Calculated properties

Within r²SCAN+SOC, Ca3Pd2 (P4/mbm, tetragonal) is found to have a N(E) within ~0.4 eV of EF of 0.423 states/eV per atom.